Calculated properties

ordered Sb2Te0.75S2.25 (Pm, monoclinic) by PET-OMat-S+D3(BJ) (machine-learned potential) -> volume 25.7 Å³/atom
FeIr7 (Fm-3m, cubic), 5 GPa by BEEF-vdW (remark: not the ground state; doubtful) -> density of states within about 0.2 eV of the Fermi level 0.982 states/eV per atom
Sr4SiGeO8 (F222) by DFT (r2SCAN) -> volume 15.6 Å³/atom
In3Ga3S3TeSe2 (P31m, trigonal) by SCAN (remark: doubtful: it includes the strain energy of another functional's geometry) -> energy of mixing from InGaSSe and InGaSTe in the P3m1 structure -1.646 meV/atom